Calculated properties

KNaWCl6 (F-43m); r²SCAN; D(E) averaged from about 0.2 eV below to about 0.2 eV above E_F 1.042 states/eV per atom
MgCoO2 (P3m1); PET-OMat-S (machine-learned potential) (remark: not the ground state); elastic tensor component C44 36.96 GPa
HfGeSi2O8 (R3m); MACE-MPA-0 (machine-learned potential) (remark: without LO-TO splitting); maximum zone-center phonon frequency (no LO-TO splitting) 1113 cm-1
cubic perovskite BaZrO3, +1% uniaxial strain along [111]; RPBE; strain energy per atom 0.992 meV per atom; σ (uniaxial, tension positive) 2.063 GPa